Calculated properties

r2SCAN gives PdCrSnO₆ [P4₂nm] a mean net atomic charge of Pd from Bader analysis of 1.59 e, a mean net atomic charge of Cr from Bader analysis of 2.11 e, a mean net atomic charge of Sn from Bader analysis of 2.62 e and a mean net atomic charge of O from Bader analysis of -1.05 e.
r²SCAN + spin-orbit coupling predicts that RbSb₂F₇ [P2₁/c] has a SOC-induced valence-band spin splitting of 0.00 meV, a coefficient α of the SOC-induced valence-band spin splitting of 0.00 eV Å, a spin-orbit-induced spin splitting in the conduction band of 0.00 meV and a spin-splitting coefficient αCB of 0.00 eV Å.
r2SCAN gives Y₈Pd₂₄Al [Pm3̄m] a PDOS(EF) of yttrium 4d orbitals per eV per atom of Y of 0.26, a PDOS(EF) of palladium 4d orbitals per eV per atom of Pd of 0.058 and a PDOS(EF) of aluminum 3p orbitals per eV per atom of Al of 0.26.
HSE06 gives Au₂Zn [Immm] a calculated energy band gap of 0.0 eV.
r²SCAN+rVV10 gives Cs₄Tc₆S₁₃ [C2/c] a VB1–VB2 splitting of 0.05 eV.
r²SCAN+U predicts that Ra₂Ni(OH)₆ [P2₁/c] has a maximum spin moment within an atomic sphere of 1.73 μB, a mean spin-splitting energy over the uppermost 1 eV of the occupied bands of 0.012 eV, an average spin splitting within 1 eV above the conduction band minimum of 0.011 eV and a relative energy of the lowest-lying non-altermagnetic spin structure (lowest altermagnet taken as zero) of 0.2 meV per magnetic atom.
r²SCAN+U gives MgFeGa₄O₈ [Cm] an electron DOS effective mass of 0.28 m0, a CB effective density of states at 300 K of 3.6e+18 per cm³, a separation between the lowest conduction band and the next one of the same spin of 2.27 eV, a hole mass of 22 m0, a hole DOS effective mass of 17 m0 and an effective density of states in the valence band at 300 K of 1.8e+21 per cm³.
r2SCAN gives Ca₆Au₂P [P2₁/c] a nearest-neighbour Ca–P distance of 2.76 Å and a nearest-neighbour Ca–Au distance of 3.01 Å.